DFT results

RPBE on rescaled rev-vdW-DF2 geometries gives the As_Ni defect 1.4 Å beneath the Al-terminated (100) surface of NiAl (remark: the same calculation in rev-vdW-DF2 missed its lab check on pure metals; metastable, as the impurity lies over 1 eV lower away from the site) a segregation energy ΔE$_{seg}$ referenced to a like site 4.3 Å beneath the surface (negative values favour this site) of -0.34 eV. HSE06-D3(BJ)//r²SCAN+rVV10 predicts that the reaction PH3 → PH2* + H* on amorphous HfO2 with 6.7 OH per nm² (1.19 nm² cell) (remark: not checked against measurements; one patch of a glass that a learned potential made; other bonds change too) has a final-state energy with products adsorbed, relative to reactants at infinite separation of 1.07 eV. rev-vdW-DF2 on r²SCAN+rVV10 geometries gives one NH3 molecule in organosilicate glass (SiCOH) with two methyl groups to three Si (modelled as Si27C18O45H54) (remark: not checked against measurements; the glass is a bond-switching model; in some cells a lower path may be missing, or what the saddle joins is unconfirmed, or the barrier is only a lower bound for its path, or the top is approximate, as no saddle converged) an energy barrier for permeation from the gas phase to the highest saddle point on the most favourable path through the glass, median across 5 simulation cells of 0.05 eV and a median diffusion barrier over 5 cells (highest point on the lowest-barrier path through the glass, relative to the lowest-energy site) of 0.38 eV. rev-vdW-DF2 predicts that the reaction Rh(C$_{2}$H$_{5}$)F$_{5}$* + H* → RhF$_{5}$* + C$_{2}$H$_{6}$* on the Rh(111) surface (remark: this method puts whole depositions too far uphill) has a reaction energy relative to isolated adsorbed species, without coadsorbate interactions of -0.42 eV. r2SCAN meta-GGA gives a Zn atom (bonded to 5 O; 3.13 Å from the defect) at interstitial H (charge +1; as a hydroxyl; nearest metals Ga at 2.5 Å, Ga at 2.6 Å, In at 2.6 Å, Ga at 2.9 Å and Zn at 3.1 Å) in InGaZnO$_{4}$ in the amorphous state (remark: such values missed their lab check; a learned potential made the glass) a ⁶⁷Zn quadrupolar coupling constant C_Q of 29.6 MHz and an EFG tensor asymmetry of 0.44. CCSD(T)//ωB97X-D3(BJ) gives the gas-phase reaction e + Ir(PF$_{3}$) → PF$_{3}$⁺ + Ir + 2e (remark: not checked against measurements; includes a large, rough spin-orbit shift) a thermodynamic energy threshold E$_{thr}$ at 0 K of 14.00 eV. RPBE//r²SCAN+rVV10 predicts that the reaction Sn(TMEDA)* + 4 F* → Sn vacancy + SnF4(TMEDA)(g) (TMEDA = tetramethylethylenediamine) at a top Sn atom (originally bonded to 6 F) on SnF$_{4}$(001) facet (1.65 nm² supercell) (remark: not checked against measurements) has a desorption energy (E$_{des}$) of the etch product of 0.95 eV. RPBE//rev-vdW-DF2 predicts that Ti(CH3CH(CH3)O) adsorbed on Si-terminated C54-TiSi2(111) (remark: the same calculation in rev-vdW-DF2 missed its lab check) has a formation energy w.r.t. Ti(s) + CH$_{4}$(g) + H$_{2}$O(g) + H$_{2}$(g) of 0.71 eV. DD-PBE0 on HSE06 geometries gives the Ti$_{In}$–V$_{In}$ complex in bixbyite diindium trioxide (charge -1, spin 1/2, on the In site with 6 O at a mean 2.18 Å and the In site with 6 O at a mean 2.19 Å, about C1 symmetry, nucleus: In with 6 O at 2.16 to 2.20 Å, 2.2 Å from the atom with the most spin) (remark: this charge is never the stable one) a ¹¹⁵In nuclear quadrupole coupling constant of 169 MHz and a site spin magnetisation (Voronoi-cell integration) of -0.006 electrons. r²SCAN+rVV10 gives polar orthorhombic (Pca21) Hf0.5Zr0.5O2 with Sc on 12.5% of the cation sites and compensating vacancies on 3.12% of the O sites ((111) film at +2% biaxial strain, one quasi-random Hf14Zr14Sc4O62 cell) (remark: not checked against measurements; the polar phase is strongly distorted) an average low-frequency dielectric constant at constant strain of 33.4, an ε$_{zz}$^S (static, z along the film normal) of 29.2, an orientationally averaged ε$_{∞}$ of 4.79, an ε$_{a}$ at fixed strain (static, long axis) of 21.0, an ε$_{22}$(0), electronic plus ionic, at fixed strain of 29.6 and an ε$_{33}$^S (static, polar axis c) of 49.4. rev-vdW-DF2 gives CH$_{2}$NC* → CH$_{2}$* + CN* on Si-terminated IrSi(011) (b < a < c) a N-C bond length in the transition state (breaking bond) of 2.53 Å, a magnitude of the imaginary frequency at the transition state in the rigid-slab approximation of 163 cm-1, a transition-state net Bader charge of the adsorbate of -1.07 e and a ΔZPE‡ (forward) of -0.12 eV. r²SCAN+rVV10 gives monoclinic (P21/c) ZrO2 with S on 3.12% of the anion sites (stress-free, Zr32O62S2 cell) an average Bader charge of Zr of 2.67 e, an average Bader charge of O of -1.34 e and an average Bader charge of S of -1.13 e. LC-ωPBE-D3(BJ)/SMD//B3LYP-D4 gives the aqueous cleavage of the Si-H bond of Si(SiH3)(CH3)(OH)-H (a cluster model of silicon with carbon) by HF (3 further explicit waters, etchant at 1 mol/L, associative path) (remark: this method missed its lab check; the change with temperature is unreliable) a lg(k/s⁻¹) per bond from Eyring theory at 80 °C and c(etchant) = 1 mol/L of 0.5. r2SCAN meta-GGA gives cubic CoSi$_{2}$ (cobalt disilicide) (Fm$\bar{3}$m) (fluorite phase, constant 2 GPa hydrostatic tensile prestress, uniaxial tension along [111] with all other stresses relaxed, stress and strain measured from the prestressed state) a true axial stress σ$_{t}$ under 1% tensile strain of 2.43 GPa, a true axial stress σ$_{t}$ under 2.5% tensile strain of 5.78 GPa, a true axial stress σ$_{t}$ under 5% tensile strain of 10.4 GPa, a true axial stress σ$_{t}$ under 7.5% tensile strain of 12.6 GPa and a true axial stress σ$_{t}$ under 8.8% tensile strain of 12.7 GPa. HSE06 on r²SCAN geometries predicts that an In atom (bonded to 5 O; to 6 O without the defect; 2.82 Å from the defect) at an O vacancy (charge +2; the missing O was bonded to 3 In and 1 Ga; nearest metals In at 2.2 Å, In at 2.4 Å, Ga at 2.6 Å, In at 2.8 Å and In at 3.8 Å) in amorphous In-Ga-Zn-O (In:Ga:Zn = 4:1:1) (remark: such values missed their lab check, which had only other elements; a learned potential made the glass) has a ¹¹⁵In C_Q of 207 MHz. transition-state theory on r²SCAN+rVV10 predicts that bis(ethylbenzene)molybdenum adsorbed on a full inhibitor layer of butylphosphonic acid (bound by BuPO3H2 + OH* → PC4H10O3* + H2O; 5.4 per nm²) on a-Al$_{2}$O$_{3}$ with a surface OH coverage of 7.2 per nm² (1.11 nm² supercell, gas pressure 10 Pa) (remark: not checked against measurements; crowded by its periodic images; one patch of a glass that a learned potential made; the reference layer relaxed to a lower form; the slab has a lower form; with estimated vibrations) has a log10 of the equilibrium fractional coverage by the intact molecule at 250 °C, ignoring reactions of -7.9.